- surface of H3CO–Si–CH2–Si–F dimers at an applied strain of +1.5%: PBE strain and steric energy 0.30 eV per dimer
- H2N–Si(NH)–O–Si–CH3 surface dimer: PBE strain and steric energy 1.02 eV per dimer, IP 3.33 eV
- HO–Si–S–Si(O)–OH surface dimer: PBE strain and steric energy 0.63 eV per dimer, IP 5.65 eV
- Si–Si dimer doubly occupied by chlorine (one atom on each side) under an applied strain of −1%: PBE strain and steric energy 0.14 eV per dimer, IP 5.60 eV
- NC–Si–O–Si(O)–OH dimers: PBE strain and steric energy 0.44 eV per dimer, IP 6.50 eV
- H3C–Si(O)(O)–O–Si(O)(O)–OH surface dimer at +0.5% strain: PBE strain and steric energy 0.63 eV per dimer, IP 4.20 eV
- −1% strained H-Si(O)(O)-S-Si-OH dimer: PBE strain and steric energy 0.85 eV per dimer, IP 4.65 eV
- CH2-bridged silicon dimer terminated by HO (left) and OH (right) at a strain of −1%: PBE strain and steric energy 0.11 eV per dimer, IP 4.25 eV